DFT results

Compound	Symmetry	Case	Functional	Result
Ti2W2AlC3	P3m1	Ge substituting for Al (next to 6 Al and 6 Ti), 25% Ge	r²SCAN	lattice parameter a 3.055 Å; c lattice constant 23.50 Å; mean distance between the dopant and its 12 nearest neighbours 2.899 Å; volume change per atom -0.394 %
Zr<sub>3</sub>Si<sub>3</sub>N<sub>8</sub>	R3, #146	neutral v<sub>N</sub> center (next to 2 Si), 28-atom cell	r²SCAN	maximum displacement of a host atom from its unrelaxed position 0.289 Å
YNaOS (11-20) surface	P3m1, #156	6.4 Å film	GGA-PBE	electron affinity 2.09 eV
trigonal BNS₂Ti₄	No. 164	O on the N site, 1 in 4	GGA-PBEsol	lattice parameter a 3.203 Å; c lattice constant 11.08 Å; mean distance between the dopant and its 6 nearest neighbours 2.160 Å; volume change per atom 0.275 %